At the harmonic transition-state theory on optB88-vdW//rev-vdW-DF2 level, the splitting of surface-bound Si3H8 into adsorbed SiH3SiHSiH3 and one hydrogen adatom on the silicon-terminated (10-12) face of TaSi2 precovered with 7.9 bromine atoms per square nanometer (slab cell with a surface area of 1.53 nm²) (remark: the same calculation in rev-vdW-DF2 missed its lab check on clean surfaces' barriers; the surface itself rearranges; an adsorbed state may be short-lived; it may split as it lands; the layer has a lower arrangement that the search missed; the layer rearranges into a higher form than its reference, and a lower one may exist; may include a further rebuilding of the surface; only an estimate, as no saddle converged) shows a log10 of the forward rate constant in s⁻¹ at 200 °C of -8.6, a log10 of the forward rate constant in s⁻¹ at 300 °C of -5.1 and a log10 of the forward rate constant in s⁻¹ at 400 °C of -2.6.
At the harmonic transition-state theory on RPBE//rev-vdW-DF2 level, H2(ads) + Cl(ads) → HCl(ads) + H(ads) on Si/Ti-terminated Ti5Si3(0001) (remark: the program warned about an electronic state; only an estimate, as no saddle converged) shows a log10 of the forward rate coefficient in s⁻¹ per surface site at 200 °C, for unit coverages of the reactants of -1.5, a log10 of the forward rate coefficient in s⁻¹ per surface site at 300 °C, for unit coverages of the reactants of 1.0, a log10 of the forward rate coefficient in s⁻¹ per surface site at 400 °C, for unit coverages of the reactants of 2.7 and a log10(k_rev/s⁻¹) at 300 °C, per site at unit coverages of 10.5.